Calculated properties

According to transition-state theory on rev-vdW-DF2//r2SCAN+rVV10, the reaction O-H* + Ru(acac)2(CO)2 → O-Ru(acac)(CO)2* + Hacac (Ru(acac)2(CO)2 = bis(acetylacetonato)dicarbonylruthenium) on amorphous SiO2 with 4.1 OH per nm² (1.45 nm² cell, gas at 10 Pa) (remark: this method missed its lab check on sticking probabilities; an approximate top, which may be no true saddle; crowded by its periodic images; one patch of a glass that a learned potential made; the product can fall back, so it assumes a further step that takes 1 s; the saddle may be that of another motion; the slab has a lower form) has a log10 of the net rate per site in s⁻¹ at 150 °C, ignoring competing reactions of -8.6, a log10 of the net rate per site in s⁻¹ at 250 °C, ignoring competing reactions of -7.4, a log10 of the net rate per site in s⁻¹ at 350 °C, ignoring competing reactions of -5.9 and a log10 of the net rate per site in s⁻¹ at 450 °C, ignoring competing reactions of -4.9.